Calculated properties

Within N12, T′-phase lanthanum cuprate is found to have a near-Fermi-level density of states (DOS, window half-width ≈ 0.4 eV) of 0.276 states/eV per atom. AlSe4W (space group C2/m) was studied in LDA, where its volume equals 20 Å3/atom.